Calculated properties

PBE0-D3(BJ)/SMD//B3LYP-D4 with no outer waters and a literature proton hydration energy gives the dissociation of aqueous [Ru(H2O)6]²⁺ into [Ru(OH)(H2O)5]⁺ and H⁺ (remark: the same calculation in ωB97M-V/SMD missed its lab check; the method's mean absolute error on like measurements is 4.1 log units) a pKa at 25 °C of 10.9.
r2SCAN-D4/SMD//B3LYP-D4 with 12 explicit outer waters gives the reaction [ScCl(H2O)7]²⁺ ⇌ [ScCl(OH)(H2O)4]⁺ + 2 H2O + H⁺ in aqueous solution (remark: the same calculation in ωB97M-V/SMD missed its lab check; the method's mean absolute error on like measurements is 2.6 log units) a pKa at 25 °C of -1.1.
r2SCAN-D4/SMD//B3LYP-D4 with 12 explicit outer waters predicts that the dissociation of aqueous [Fe(H3SiO4)(H2O)5]²⁺ into [Fe(H3SiO4)(OH)(H2O)4]⁺ and H⁺ (ligand, in any protonation state: silicate) (remark: the same calculation in ωB97M-V/SMD missed its lab check; the method's mean absolute error on like measurements is 2.6 log units) has a pKa at 25 °C of 2.8.
PBE0-D3(BJ)/SMD//B3LYP-D4 with no outer waters and a literature proton hydration energy predicts that the loss of H⁺ from the N2H5⁺ cation to give neutral N2H4 in water (ligand, in any protonation state: hydrazine) (remark: the same calculation in ωB97M-V/SMD missed its lab check; the method's mean absolute error on like measurements is 3.8 log units) has a pKa at 25 °C of 8.3.
r2SCAN-D4/SMD//B3LYP-D4 with 12 explicit outer waters predicts that the dissociation of [Zn(C6H4O2)(H2O)4] into [Zn(C6H4O2)(OH)(H2O)]⁻, H⁺ and 2 H2O in water (ligand, in any protonation state: catecholate) (remark: the same calculation in ωB97M-V/SMD missed its lab check; the method's mean absolute error on like measurements is 2.6 log units) has a pKa at 25 °C of 6.3.
LC-ωPBE-D3(BJ)/SMD//B3LYP-D4 with no outer waters and a literature proton hydration energy predicts that H⁺ dissociation from aqueous [GeCl4(OH)(H2O)]⁻ to form [GeCl4(OH)2]²⁻ (remark: the same calculation in ωB97M-V/SMD missed its lab check; the method's mean absolute error on like measurements is 4.1 log units) has a pKa at 25 °C of 5.9.
ωB97M-V/SMD//B3LYP-D4 with 12 explicit outer waters plus a DLPNO-CCSD(T) correction found without them gives the aqueous equilibrium [ReO3Cl(H2O)2] ⇌ [ReO3Cl(OH)(H2O)]⁻ + H⁺ (remark: the same calculation in ωB97M-V/SMD missed its lab check; the method's mean absolute error on like measurements is 1.9 log units; a species may have a lower form) a pKa at 25 °C of 5.4.
r2SCAN-D4/SMD//B3LYP-D4 with 12 explicit outer waters gives the reaction [Y(HO2)2(H2O)5]⁺ ⇌ [Y(HO2)2(OH)(H2O)3] + H2O + H⁺ in aqueous solution (ligand, in any protonation state: peroxide) (remark: the same calculation in ωB97M-V/SMD missed its lab check; the method's mean absolute error on like measurements is 2.6 log units) a pKa at 25 °C of 5.8.